DFT results

RbAu3S2 (space group P-3m1) | M06-2X | computed energy band gap: 4.88 eV
MgVSn (space group P4/nmm), at p = 4 GPa | HSE12s+SOC | computed energy band gap: 0.00 eV
Ti2RhC (space group P63/mmc) | DFT-HSE06 | computed energy band gap: 0.00 eV
Y2VSbO8 (space group I-4m2) | DFT (LDA) | computed energy band gap: 3.17 eV
Ga3BP4 (space group P-4m2) | DFT (LDA) | computed energy band gap: 0.44 eV
InGa4P2Sb3 (space group R3m), at p = 4 GPa | DFT-PBEsol | computed energy band gap: 0.00 eV
NaGeP (space group P63mc) | DFT-PBEsol | computed energy band gap: 0.55 eV
cubic scandium nitride, (110)-plane biaxial strain: -1.5% | DFT-HSE06 | computed energy band gap: 0.77 eV; vs expt.: unstrained ScN (Fm-3m): band gap 0.9 eV
TiAuIn (space group F-43m), (001)-plane biaxial strain: +2% | r2SCAN0 | computed energy band gap: 1.38 eV
RhRu3 (space group P63/mmc) | LDA (VWN) | computed energy band gap: 0.00 eV
RbScO2 (space group P63/mmc), at p = 6 GPa | GW (G₀W₀@r2SCAN) | computed energy band gap: 5.65 eV
HfPt4S10 (space group C2/m), on the lattice of HfSn4S10 | DFT-HSE06 | computed energy band gap: 1.81 eV
MgBeZn2Se4 (space group R3m), lattice fixed to that of MgBeZn2S4 | DFT-r2SCAN | computed energy band gap: 2.64 eV
Mg2CdHgSe4 (space group Pm), (100)-plane biaxial strain: +0.5% | DD-RSH-CAM | computed energy band gap: 2.30 eV
Al7P3Bi2Sb2 (space group R3m) | MS1 | computed energy band gap: 0.33 eV
Al3BNP3 (space group Cm), at p = 4 GPa | DFT-HSE06 | computed energy band gap: 0.81 eV
CaLiYIn (space group F-43m), on the lattice of CaLiScIn | DFT-HSE06 | computed energy band gap: 0.00 eV
GeS2 (space group P41212) | DFT-HSE06 | computed energy band gap: 2.92 eV; vs expt.: GeS2 (amorphous): optical gap 3.07 eV (298 K, Tauc gap)
TaPd5 (space group Cmmm), (010)-plane biaxial strain: +0.8% | DFT-HSE06 | computed energy band gap: 0.00 eV
La6AsP3Se2 (space group C2), (100)-plane biaxial strain: +2.4% | DFT-HSE06 | computed energy band gap: 0.00 eV
CaScB4 (space group P6/mmm) | DFT-r2SCAN | computed energy band gap: 0.00 eV
InAl2P2Sb (space group Cm), uniaxial strain ∥ [100]: +2.4% | SOGGA11-X | computed energy band gap: 3.28 eV
BaCaBi2O4I2 (space group Amm2), (001)-plane biaxial strain: +2% | HSEsol | computed energy band gap: 3.65 eV
CdBeSSe (space group Pmn21) | DFT-HSE06 | computed energy band gap: 3.02 eV